{"formula": "CoMnLa2Si6", "sg": "Amm2", "case": "biaxially strained by -2.25% in the (001) plane", "xc": "DFT (LDA)", "density of states N(E) averaged over approximately EF ± 0.2 eV [states/eV per atom]": 0.434}
{"formula": "V2NbHfC4", "sg": "Pmm2", "xc": "DFT-PBEsol", "density of states N(E) averaged over approximately EF ± 0.2 eV [states/eV per atom]": 0.438, "G_VRH [GPa]": 193.8, "Hill-averaged Young's modulus [GPa]": 476.7, "Poisson's ratio (Voigt–Reuss–Hill average)": 0.230, "longitudinal wave speed cL in a polycrystal [km/s]": 8.033, "transverse sound velocity vt of the polycrystalline aggregate [km/s]": 4.757}
{"formula": "Au2C", "sg": "P63/mmc", "case": "with the lattice vectors of Au2B", "xc": "DFT-PBEsol", "density of states N(E) averaged over approximately EF ± 0.2 eV [states/eV per atom]": 0.405}
{"formula": "Ti2LaBaO5", "sg": "P4/mmm", "xc": "vdW-DF2", "density of states N(E) averaged over approximately EF ± 0.2 eV [states/eV per atom]": 0.394}
{"formula": "Ag2Y3Sc", "sg": "P4/mmm", "xc": "rSCAN", "density of states N(E) averaged over approximately EF ± 0.2 eV [states/eV per atom]": 0.951}
{"formula": "ZnCd2SeTe2", "sg": "C222", "xc": "optPBE-vdW", "density of states N(E) averaged over approximately EF ± 0.2 eV [states/eV per atom]": 0.032}
{"formula": "Sc3GeTe2", "sg": "Immm", "xc": "DFT-HSE06", "density of states N(E) averaged over approximately EF ± 0.2 eV [states/eV per atom]": 0.323, "G_VRH [GPa]": 44.89, "Hill-averaged Young's modulus [GPa]": 111.3, "Poisson's ratio (Voigt–Reuss–Hill average)": 0.240, "longitudinal wave speed cL in a polycrystal [km/s]": 4.941, "transverse sound velocity vt of the polycrystalline aggregate [km/s]": 2.891}
{"formula": "BiNiIn2AgSb", "sg": "C2", "case": "P = 8 GPa", "xc": "DFT-HSE06", "density of states N(E) averaged over approximately EF ± 0.2 eV [states/eV per atom]": 0.388}
{"formula": "inverse perovskite InLa3O", "xc": "DFT-r2SCAN", "density of states N(E) averaged over approximately EF ± 0.2 eV [states/eV per atom]": 0.582, "G_VRH [GPa]": 40.18, "Hill-averaged Young's modulus [GPa]": 101.2, "elastic constant C11 [GPa]": 128.0, "elastic constant C12 [GPa]": 41.48, "elastic constant C44 [GPa]": 38.26}
{"formula": "Rh5Ru", "sg": "Cmmm", "xc": "r2SCAN+rVV10", "density of states N(E) averaged over approximately EF ± 0.2 eV [states/eV per atom]": 1.067}
{"formula": "AlV2", "sg": "Fmmm", "xc": "LDA (VWN)", "density of states N(E) averaged over approximately EF ± 0.2 eV [states/eV per atom]": 0.901, "⟨vF⟩ [10⁵ m/s]": 2.967}
{"formula": "Zr2AuAg", "sg": "P4mm", "xc": "AM05", "density of states N(E) averaged over approximately EF ± 0.2 eV [states/eV per atom]": 0.546, "⟨vF⟩ [10⁵ m/s]": 4.817}
{"formula": "SrAuIn2Ge", "sg": "I4mm", "case": "+0.5% uniaxial strain along [110]", "xc": "DFT (LDA)", "density of states N(E) averaged over approximately EF ± 0.2 eV [states/eV per atom]": 0.248, "strain energy [meV/atom]": 0.159, "longitudinal stress in uniaxial tension (+) or compression (−) [GPa]": 0.413}
{"formula": "2H-TaSe2", "sg": "P63/mmc", "case": "shear strain of +3.38% between the [1-100] and [0001] directions", "xc": "r2SCAN+D3(BJ)", "density of states N(E) averaged over approximately EF ± 0.2 eV [states/eV per atom]": 0.781, "strain energy [meV/atom]": 0.692, "τ_shear [GPa]": 0.282}
{"formula": "IrZr", "sg": "Cmcm", "xc": "DFT-PBEsol", "density of states N(E) averaged over approximately EF ± 0.2 eV [states/eV per atom]": 0.785}
{"formula": "Sc6O", "sg": "P-31m", "case": "at 1.5 GPa", "xc": "WC", "density of states N(E) averaged over approximately EF ± 0.2 eV [states/eV per atom]": 1.514}
{"formula": "ordered GaP0.25Sb0.75", "sg": "Cm", "case": "biaxially strained by -0.8% in the (001) plane", "xc": "DFT-r2SCAN", "density of states N(E) averaged over approximately EF ± 0.2 eV [states/eV per atom]": 0.016, "strain energy [meV/atom]": 1.231, "mean biaxial stress (tension positive) [GPa]": -0.948}
{"formula": "CaAg2GeSi", "sg": "I4mm", "xc": "HSE12+SOC", "density of states N(E) averaged over approximately EF ± 0.2 eV [states/eV per atom]": 0.244}
{"formula": "GaZr6Si", "sg": "Pm-3", "xc": "DFT-HSE06", "density of states N(E) averaged over approximately EF ± 0.2 eV [states/eV per atom]": 1.071}
{"formula": "ZnPdYGe2", "sg": "I-4m2", "xc": "DFT-HSE06", "density of states N(E) averaged over approximately EF ± 0.2 eV [states/eV per atom]": 0.168}
{"formula": "CdHf5", "sg": "P4/mmm", "xc": "r2SCAN+SOC", "density of states N(E) averaged over approximately EF ± 0.2 eV [states/eV per atom]": 1.083}
{"formula": "InY2N", "sg": "R-3m", "xc": "DFT (LDA)", "density of states N(E) averaged over approximately EF ± 0.2 eV [states/eV per atom]": 0.602, "⟨vF⟩ [10⁵ m/s]": 4.046}
{"formula": "C15 Cr2Ti", "case": "biaxially strained by +1.5% in the (001) plane", "xc": "DFT-r2SCAN", "density of states N(E) averaged over approximately EF ± 0.2 eV [states/eV per atom]": 0.490, "strain energy [meV/atom]": 5.143, "mean biaxial stress (tension positive) [GPa]": 4.039}
{"formula": "CaHfAu2", "sg": "P4/mmm", "xc": "WC", "density of states N(E) averaged over approximately EF ± 0.2 eV [states/eV per atom]": 0.803, "⟨vF⟩ [10⁵ m/s]": 3.780}